Calculated properties

Ni$_{2}$SnTe$_{2}$, isolated sheet, bilayer, one layer rotated by 180°, Te directly above Sn | r2SCAN+D3(BJ) | density of states N(E) averaged over approximately E$_{F}$ ± 0.2 eV 0.586 states/eV per atom | adhesion energy between the two layers 0.560 J m⁻²
NiTe, isolated sheet, 2L, θ = 0°, Te aligned over a deeper Te atom | r2SCAN meta-GGA | density of states N(E) averaged over approximately E$_{F}$ ± 0.2 eV 0.735 states/eV per atom